| formula | symmetry | case | functional | remark | result |
|---|---|---|---|---|---|
| lutetium silver telluride LuAgTe2 | P3m1 | - | r²SCAN | - | cell volume per atom 30.9 A^3/atom |
| InSbSe | Pm | - | a photodiode's simulation (drift-diffusion, with HSE06's gap and carriers and r2SCAN+rVV10's spectrum) | - | bandwidth-efficiency product (BEP) 0.00 GHz; photodiode quantum efficiency (QE) at 850 nm 0.00 % |
| potassium titanium selenide K3TiSe3 | P2_1/c | gap: HSE06, wavelength: 193, period: 100, width: 30, height: 150 | Meep, on r2SCAN+rVV10 with the gap of HSE06 | - | wire-grid PER at 193 nm 27.7 dB; wire-grid polarizer transmittance at 193 nm 32 % |
| Cs2SbBr5 | I4mm | - | HSE | - | theoretical direct band gap 3.66 eV |
| Li2PbSiS4 | I-42m | - | perturbation theory (r2SCAN) | - | optical dielectric constant (AMSET input) 6.4 |
| thorium iron germanide ThFe2Ge2 | I4/mmm | - | r²SCAN | - | density 9.21 g/cc; E_hull (compound itself excluded from the hull) -7 meV/atom; E_coh 5.03 eV/atom; electronic density of states at the Fermi level N(EF) 0.36 per eV per atom |
| (331)-oriented NaCs2AsBr6 surface | Fm-3m | - | r2SCAN+rVV10 | perhaps lowered by a distortion | γ_surf 0.28 J/m2 |
| Ta4BeAl | P4/mcc | (110) surface | r²SCAN | - | electron work function 3.91 eV |
| zircon-type LuVO4 | I41/amd | - | a calculation of effective masses (r2SCAN on HSE06's structure, without spin-orbit coupling) | - | energy separation between the highest and second-highest valence bands at the VBM k-point 0.26 eV |
| yttrium gallium telluride Y2GaTe | R-3m | (10-14) surface | r²SCAN | - | γ_surf 0.73 J/m2 |
| barium nickel oxide Ba3NiO4 | R-3c | - | PBEsol+U, on the structure from r2SCAN, of the electrons alone, at long wavelengths | - | birefringence 0.089; refractive index 2.119 |
| lithium cobalt fluoride Li4CoF7 | P1 | - | r2SCAN+U | - | largest e33 over all crystal orientations 0.75 C/m²; piezoelectric charge coefficient d33 along the direction of its maximum 25.6 pC/N; largest shear piezoelectric strain constant 34.9 pC/N; dh 12.9 pC/N; maximum e31,f 0.69 C/m² |